Within DD-r2SCAN, the V(Ga)-Ca(Ga) associate in GaN (M_tot = 0 μ_B at q = 0, M_tot = 1 μ_B at q = -1) (remark: a lower electronic state was found; such values missed their lab check) is found to have a structural relaxation energy of the q = 0 state from the atomic positions of the q = -1 state of 1.00 eV, a SHR in charge state 0, from the geometry of charge state -1 of 22, a 1D effective phonon energy ħΩ, charge 0, 0/-1 CCD of 41 meV, a structural relaxation energy of the q = -1 state from the atomic positions of the q = 0 state of 1.03 eV, a SHR in charge state -1, from the geometry of charge state 0 of 24 and a 1D effective phonon energy ħΩ, charge -1, 0/-1 CCD of 39 meV.
The Zr(Si)-S(O) associate in low quartz (SiO2) (overall spin moment 0 μB when the defect charge is +2, 1 μB when it is +1, metastable arrangement when it is +2) was studied in HISS (remark: it has rearranged away from the named sites; a lower electronic state was found; such values missed their lab check), where its structural relaxation energy of the q = +2 state from the atomic positions of the q = +1 state equals 2.48 eV and its structural relaxation energy of the q = +1 state from the atomic positions of the q = +2 state equals 3.89 eV.
Fe on Hf's site in HfSiO4 (space group I41/amd) (net spin 7 μB at charge +1 and 6 μB at charge 0, in a metastable form at charge 0) was studied in r2SCAN (remark: one charge would lose its carrier to a band; depends on the cell's size; from an extrapolated curve; such values missed their lab check), where its structural relaxation energy of the q = +1 state from the atomic positions of the q = 0 state equals 0.32 eV and its SHR in charge state +1, from the geometry of charge state 0 equals 3.9.
The H(i)-In(Zn) associate in ZnO (overall spin moment 1 μB when the defect charge is +1, 0 μB when it is 0, metastable arrangement when it is +1) was studied in r2SCAN (remark: one charge is never the lowest (negative U); the pair isn't bound at some charges; such values missed their lab check), where its structural relaxation energy of the q = +1 state from the atomic positions of the q = 0 state equals 0.57 eV, its SHR in charge state +1, from the geometry of charge state 0 equals 18, its 1D effective phonon energy ħΩ, charge +1, +1/0 CCD equals 24 meV, its structural relaxation energy of the q = 0 state from the atomic positions of the q = +1 state equals 0.71 eV, its SHR in charge state 0, from the geometry of charge state +1 equals 18 and its 1D effective phonon energy ħΩ, charge 0, +1/0 CCD equals 33 meV.
Within HISS, Si on C's site next to interstitial H in 4H-SiC (space group P63mc) (on the quasi-cubic site of C, net spin 1 μB at charge 0 and 0 μB at charge -1, in a metastable form at charge 0) (remark: one charge is never the lowest (negative U); such values missed their lab check) is found to have a structural relaxation energy of the q = 0 state from the atomic positions of the q = -1 state of 0.37 eV, a SHR in charge state 0, from the geometry of charge state -1 of 5.6, a 1D effective phonon energy ħΩ, charge 0, 0/-1 CCD of 57 meV, a structural relaxation energy of the q = -1 state from the atomic positions of the q = 0 state of 0.41 eV, a SHR in charge state -1, from the geometry of charge state 0 of 5.9 and a 1D effective phonon energy ħΩ, charge -1, 0/-1 CCD of 63 meV.
C on O's site next to interstitial H in HfZrO4 (space group Pc) (on the O site with 2 Hf + 1 Zr neighbours at a mean 2.11 Å, net spin 1 μB at charge 0 and 0 μB at charge -1, in a metastable form at charge -1) was studied in DD-r2SCAN (remark: one charge is never the lowest (negative U); such values missed their lab check), where its structural relaxation energy of the q = 0 state from the atomic positions of the q = -1 state equals 1.14 eV, its SHR in charge state 0, from the geometry of charge state -1 equals 28, its 1D effective phonon energy ħΩ, charge 0, 0/-1 CCD equals 34 meV, its structural relaxation energy of the q = -1 state from the atomic positions of the q = 0 state equals 1.17 eV, its SHR in charge state -1, from the geometry of charge state 0 equals 30 and its 1D effective phonon energy ħΩ, charge -1, 0/-1 CCD equals 34 meV.
A B(Si) center in sinoite (Si2N2O) (M_tot = 1 μ_B at q = 0, M_tot = 0 μ_B at q = -1) was studied in DD-r2SCAN (remark: such values missed their lab check), where its structural relaxation energy of the q = 0 state from the atomic positions of the q = -1 state equals 1.06 eV, its SHR in charge state 0, from the geometry of charge state -1 equals 13, its 1D effective phonon energy ħΩ, charge 0, 0/-1 CCD equals 71 meV, its structural relaxation energy of the q = -1 state from the atomic positions of the q = 0 state equals 1.25 eV, its SHR in charge state -1, from the geometry of charge state 0 equals 14 and its 1D effective phonon energy ħΩ, charge -1, 0/-1 CCD equals 81 meV.
Within DD-r2SCAN, Se on As's site next to a vacancy of As in zinc-blende GaAs (space group F-43m) (net spin 1 μB at charge +1 and 0 μB at charge 0) (remark: one charge is never the lowest (negative U); from an extrapolated curve; such values missed their lab check) is found to have a structural relaxation energy of the q = +1 state from the atomic positions of the q = 0 state of 0.47 eV.
A Se(N) center in AlN (M_tot = 0 μ_B at q = +1, M_tot = 1 μ_B at q = 0) was studied in HSE06 (remark: from an extrapolated curve; such values missed their lab check), where its structural relaxation energy of the q = 0 state from the atomic positions of the q = +1 state equals 1.23 eV and its SHR in charge state 0, from the geometry of charge state +1 equals 23.
The F(i)-C(Si) associate in Si (M_tot = 0 μ_B at q = +1, M_tot = 1 μ_B at q = 0) was studied in r2SCAN (remark: one charge is never the lowest (negative U); from an extrapolated curve; such values missed their lab check), where its structural relaxation energy of the q = 0 state from the atomic positions of the q = +1 state equals 0.07 eV and its SHR in charge state 0, from the geometry of charge state +1 equals 3.2.
Within r2SCAN, the N(O)-Li(Zn) associate in monoclinic InGaZnO4 (space group P2/m, No. 10) (cation-ordered structure, O site coordinated by 2 Ga + 2 Zn, average distance 2.03 Å, total magnetic moment 0 μB for q = 0 and 1 μB for q = -1, metastable configuration for q = 0) (remark: one charge is never the lowest (negative U); a lower electronic state was found; one charge would lose its carrier to a band; such values missed their lab check) is found to have a structural relaxation energy of the q = 0 state from the atomic positions of the q = -1 state of 0.39 eV, a SHR in charge state 0, from the geometry of charge state -1 of 8.9, a 1D effective phonon energy ħΩ, charge 0, 0/-1 CCD of 24 meV, a structural relaxation energy of the q = -1 state from the atomic positions of the q = 0 state of 0.47 eV, a SHR in charge state -1, from the geometry of charge state 0 of 11 and a 1D effective phonon energy ħΩ, charge -1, 0/-1 CCD of 30 meV.
Within DD-r2SCAN, Ti on Si's site next to interstitial H in beta-Si3N4 (space group P63/m) (net spin 0 μB at charge +1 and 1 μB at charge 0, in a metastable form at charge 0) (remark: such values missed their lab check) is found to have a structural relaxation energy of the q = +1 state from the atomic positions of the q = 0 state of 0.85 eV, a SHR in charge state +1, from the geometry of charge state 0 of 11, a 1D effective phonon energy ħΩ, charge +1, +1/0 CCD of 69 meV, a structural relaxation energy of the q = 0 state from the atomic positions of the q = +1 state of 0.85 eV, a SHR in charge state 0, from the geometry of charge state +1 of 11 and a 1D effective phonon energy ħΩ, charge 0, +1/0 CCD of 66 meV.
Sc on Hf's site next to a vacancy of O in monoclinic HfO2 (space group P21/c) (on the O site with 4 Hf neighbours at a mean 2.20 Å, net spin 0 μB at charge -1 and 1 μB at charge -2) was studied in r2SCAN (remark: the pair isn't bound at some charges; one charge would lose its carrier to a band; from an extrapolated curve; such values missed their lab check), where its structural relaxation energy of the q = -2 state from the atomic positions of the q = -1 state equals 0.58 eV and its SHR in charge state -2, from the geometry of charge state -1 equals 15.
F on O's site next to a vacancy of O in α-Al2O3 (space group R-3c) (net spin 1 μB at charge 0 and 0 μB at charge -1) was studied in HISS (remark: such values missed their lab check), where its structural relaxation energy of the q = 0 state from the atomic positions of the q = -1 state equals 1.42 eV, its SHR in charge state 0, from the geometry of charge state -1 equals 21, its 1D effective phonon energy ħΩ, charge 0, 0/-1 CCD equals 60 meV, its structural relaxation energy of the q = -1 state from the atomic positions of the q = 0 state equals 1.41 eV, its SHR in charge state -1, from the geometry of charge state 0 equals 20 and its 1D effective phonon energy ħΩ, charge -1, 0/-1 CCD equals 60 meV.
Within HISS, a Re(In) center in c-In2O3 (on In bonded to 6 O at 2.18 Å on average, magnetization 2 μB per cell at charge +2 and 3 μB per cell at charge +1, not the lowest-energy form at charge +2) (remark: such values missed their lab check) is found to have a structural relaxation energy of the q = +2 state from the atomic positions of the q = +1 state of 1.03 eV, a SHR in charge state +2, from the geometry of charge state +1 of 20, a 1D effective phonon energy ħΩ, charge +2, +2/+1 CCD of 49 meV, a structural relaxation energy of the q = +1 state from the atomic positions of the q = +2 state of 1.07 eV, a SHR in charge state +1, from the geometry of charge state +2 of 21 and a 1D effective phonon energy ħΩ, charge +1, +2/+1 CCD of 48 meV.
Bi on Y's site in cubic Y2O3 (space group Ia-3) (on the Y site with 6 O neighbours at a mean 2.28 Å, net spin 0 μB at charge -2 and 1 μB at charge -3, in a metastable form at charge -3) was studied in r2SCAN (remark: one charge is never the lowest (negative U); one charge would lose its carrier to a band; such values missed their lab check), where its structural relaxation energy of the q = -2 state from the atomic positions of the q = -3 state equals 1.45 eV, its SHR in charge state -2, from the geometry of charge state -3 equals 59, its 1D effective phonon energy ħΩ, charge -2, -2/-3 CCD equals 21 meV and its 1D effective phonon energy ħΩ, charge -3, -2/-3 CCD equals 18 meV.
Se on O's site in monoclinic ZrO2 (space group P21/c) (on the O site with 3 Zr neighbours at a mean 2.09 Å, net spin 0 μB at charge 0 and 1 μB at charge -1) was studied in HSE06 (remark: such values missed their lab check), where its structural relaxation energy of the q = 0 state from the atomic positions of the q = -1 state equals 0.83 eV, its SHR in charge state 0, from the geometry of charge state -1 equals 18, its 1D effective phonon energy ħΩ, charge 0, 0/-1 CCD equals 39 meV and its 1D effective phonon energy ħΩ, charge -1, 0/-1 CCD equals 34 meV.
A S(O) center in quartz-type GeO2 (overall spin moment 0 μB when the defect charge is +2, 1 μB when it is +1, metastable arrangement when it is +1) was studied in DD-r2SCAN (remark: it has rearranged away from the named sites; the same atoms are lower as another defect; such values missed their lab check), where its structural relaxation energy of the q = +2 state from the atomic positions of the q = +1 state equals 1.89 eV, its SHR in charge state +2, from the geometry of charge state +1 equals 96, its 1D effective phonon energy ħΩ, charge +2, +2/+1 CCD equals 17 meV, its structural relaxation energy of the q = +1 state from the atomic positions of the q = +2 state equals 1.93 eV, its SHR in charge state +1, from the geometry of charge state +2 equals 120 and its 1D effective phonon energy ħΩ, charge +1, +2/+1 CCD equals 14 meV.
The V(C)-Be(C) associate in cubic C (space group Fd-3m, No. 227) (M_tot = 2 μ_B at q = -2, M_tot = 1 μ_B at q = -3) was studied in HSE06 (remark: an unsure charge correction; such values missed their lab check), where its structural relaxation energy of the q = -2 state from the atomic positions of the q = -3 state equals 0.14 eV, its SHR in charge state -2, from the geometry of charge state -3 equals 2.3, its 1D effective phonon energy ħΩ, charge -2, -2/-3 CCD equals 60 meV, its structural relaxation energy of the q = -3 state from the atomic positions of the q = -2 state equals 0.15 eV, its SHR in charge state -3, from the geometry of charge state -2 equals 2.6 and its 1D effective phonon energy ħΩ, charge -3, -2/-3 CCD equals 58 meV.
Within HISS, a vacancy of O in wurtzite BeO (space group P63mc) (net spin 0 μB at charge 0 and 1 μB at charge -1) (remark: one charge is never the lowest (negative U); such values missed their lab check) is found to have a structural relaxation energy of the q = 0 state from the atomic positions of the q = -1 state of 1.75 eV, a SHR in charge state 0, from the geometry of charge state -1 of 20, a 1D effective phonon energy ħΩ, charge 0, 0/-1 CCD of 80 meV, a structural relaxation energy of the q = -1 state from the atomic positions of the q = 0 state of 1.53 eV, a SHR in charge state -1, from the geometry of charge state 0 of 18 and a 1D effective phonon energy ħΩ, charge -1, 0/-1 CCD of 77 meV.
Within DD-r2SCAN, S on Ge's site next to a vacancy of Ge in diamond-cubic Ge (space group Fd-3m) (net spin 1 μB at charge -1 and 0 μB at charge -2) (remark: less sure for a partly filled level; depends on the cell's size; such values missed their lab check) is found to have a structural relaxation energy of the q = -1 state from the atomic positions of the q = -2 state of 0.05 eV, a SHR in charge state -1, from the geometry of charge state -2 of 3.8, a 1D effective phonon energy ħΩ, charge -1, -1/-2 CCD of 13 meV, a structural relaxation energy of the q = -2 state from the atomic positions of the q = -1 state of 0.06 eV, a SHR in charge state -2, from the geometry of charge state -1 of 4.1 and a 1D effective phonon energy ħΩ, charge -2, -1/-2 CCD of 14 meV.
Within DD-r2SCAN, a V(Si) center in tetragonal ZrSiO4 (space group I4_1/amd, No. 141) (overall spin moment 0 μB when the defect charge is -2, 1 μB when it is -3, metastable arrangement when it is -3) (remark: one charge is never the lowest (negative U); such values missed their lab check) is found to have a structural relaxation energy of the q = -2 state from the atomic positions of the q = -3 state of 1.04 eV, a SHR in charge state -2, from the geometry of charge state -3 of 25, a 1D effective phonon energy ħΩ, charge -2, -2/-3 CCD of 34 meV, a structural relaxation energy of the q = -3 state from the atomic positions of the q = -2 state of 0.96 eV, a SHR in charge state -3, from the geometry of charge state -2 of 25 and a 1D effective phonon energy ħΩ, charge -3, -2/-3 CCD of 31 meV.
Interstitial H next to interstitial O in β-Ga2O3 (space group C2/m) (net spin 1 μB at charge 0 and 0 μB at charge -1, in a metastable form at charge -1) was studied in HISS (remark: one charge is never the lowest (negative U); such values missed their lab check), where its structural relaxation energy of the q = 0 state from the atomic positions of the q = -1 state equals 1.99 eV, its SHR in charge state 0, from the geometry of charge state -1 equals 57, its 1D effective phonon energy ħΩ, charge 0, 0/-1 CCD equals 32 meV, its structural relaxation energy of the q = -1 state from the atomic positions of the q = 0 state equals 2.26 eV, its SHR in charge state -1, from the geometry of charge state 0 equals 56 and its 1D effective phonon energy ħΩ, charge -1, 0/-1 CCD equals 38 meV.
Within HISS, a Rh(In) center in InP (M_tot = 1 μ_B at q = +1, M_tot = 2 μ_B at q = 0) (remark: the spin is unsure; such values missed their lab check) is found to have a structural relaxation energy of the q = +1 state from the atomic positions of the q = 0 state of 0.22 eV, a SHR in charge state +1, from the geometry of charge state 0 of 13, a 1D effective phonon energy ħΩ, charge +1, +1/0 CCD of 16 meV, a structural relaxation energy of the q = 0 state from the atomic positions of the q = +1 state of 0.23 eV, a SHR in charge state 0, from the geometry of charge state +1 of 13 and a 1D effective phonon energy ħΩ, charge 0, +1/0 CCD of 17 meV.
Within HSE06, a N(O) center in hexagonal La2O3 (space group P-3m1, No. 164) (M_tot = 1 μ_B at q = +2, M_tot = 0 μ_B at q = +1) (remark: one charge is never the lowest (negative U); such values missed their lab check) is found to have a structural relaxation energy of the q = +2 state from the atomic positions of the q = +1 state of 1.29 eV, a SHR in charge state +2, from the geometry of charge state +1 of 43, a 1D effective phonon energy ħΩ, charge +2, +2/+1 CCD of 26 meV, a structural relaxation energy of the q = +1 state from the atomic positions of the q = +2 state of 1.24 eV, a SHR in charge state +1, from the geometry of charge state +2 of 44 and a 1D effective phonon energy ħΩ, charge +1, +2/+1 CCD of 24 meV.
Within HISS, a V(Ti) center in rutile TiO2 (space group P4_2/mnm, No. 136) (overall spin moment 1 μB when the defect charge is -1, 0 μB when it is -2, metastable arrangement when it is -2) (remark: one charge is never the lowest (negative U); depends on the cell's size; such values missed their lab check) is found to have a structural relaxation energy of the q = -1 state from the atomic positions of the q = -2 state of 1.78 eV, a SHR in charge state -1, from the geometry of charge state -2 of 43, a 1D effective phonon energy ħΩ, charge -1, -1/-2 CCD of 38 meV, a structural relaxation energy of the q = -2 state from the atomic positions of the q = -1 state of 1.73 eV, a SHR in charge state -2, from the geometry of charge state -1 of 34 and a 1D effective phonon energy ħΩ, charge -2, -1/-2 CCD of 46 meV.
Within r2SCAN, a V(W) center in 2H-WSe2 (space group P6_3/mmc, No. 194) (M_tot = 3 μ_B at q = -1, M_tot = 2 μ_B at q = -2) (remark: the spin is unsure; a lower electronic state was found; an unsure charge correction; such values missed their lab check) is found to have a structural relaxation energy of the q = -1 state from the atomic positions of the q = -2 state of 0.10 eV, a SHR in charge state -1, from the geometry of charge state -2 of 9.8, a 1D effective phonon energy ħΩ, charge -1, -1/-2 CCD of 10 meV, a structural relaxation energy of the q = -2 state from the atomic positions of the q = -1 state of 0.12 eV, a SHR in charge state -2, from the geometry of charge state -1 of 12 and a 1D effective phonon energy ħΩ, charge -2, -1/-2 CCD of 10 meV.
Within HSE06, C on B's site in h-BN (space group P63/mmc) (net spin 0 μB at charge +1 and 1 μB at charge 0) (remark: such values missed their lab check) is found to have a structural relaxation energy of the q = +1 state from the atomic positions of the q = 0 state of 0.58 eV, a SHR in charge state +1, from the geometry of charge state 0 of 5.1, a 1D effective phonon energy ħΩ, charge +1, +1/0 CCD of 104 meV, a structural relaxation energy of the q = 0 state from the atomic positions of the q = +1 state of 0.43 eV, a SHR in charge state 0, from the geometry of charge state +1 of 4.2 and a 1D effective phonon energy ħΩ, charge 0, +1/0 CCD of 88 meV.
An Ag(Ga) center in CuAu-I ordered InGaAs2 (M_tot = 0 μ_B at q = 0, M_tot = 1 μ_B at q = -1) was studied in HISS (remark: the spin is unsure; such values missed their lab check), where its structural relaxation energy of the q = 0 state from the atomic positions of the q = -1 state equals 0.07 eV, its SHR in charge state 0, from the geometry of charge state -1 equals 5.2, its 1D effective phonon energy ħΩ, charge 0, 0/-1 CCD equals 12 meV, its structural relaxation energy of the q = -1 state from the atomic positions of the q = 0 state equals 0.09 eV, its SHR in charge state -1, from the geometry of charge state 0 equals 5.9 and its 1D effective phonon energy ħΩ, charge -1, 0/-1 CCD equals 14 meV.
Within HISS, an Au(Zn) center in sphalerite (ZnS) (M_tot = 1 μ_B at q = 0, M_tot = 0 μ_B at q = -1) (remark: such values missed their lab check) is found to have a structural relaxation energy of the q = 0 state from the atomic positions of the q = -1 state of 0.32 eV, a SHR in charge state 0, from the geometry of charge state -1 of 22, a 1D effective phonon energy ħΩ, charge 0, 0/-1 CCD of 12 meV, a structural relaxation energy of the q = -1 state from the atomic positions of the q = 0 state of 0.36 eV, a SHR in charge state -1, from the geometry of charge state 0 of 23 and a 1D effective phonon energy ħΩ, charge -1, 0/-1 CCD of 13 meV.
Within DD-RSH-CAM, a Bi(Ga) center in cubic Ga7AlAs8 (space group F-43m, No. 216) (ordered alloy, Wyckoff position 4a, coordinated by 4 As at an average distance of 2.46 Å) (remark: unreliable, as a larger cell changes the relaxation energy greatly) is found to have a lattice reorganization energy λ (h⁺ capture, initial q = 0) of 0.18 eV and an avg. phonon energy (h⁺ capture at q = 0) of 21 meV.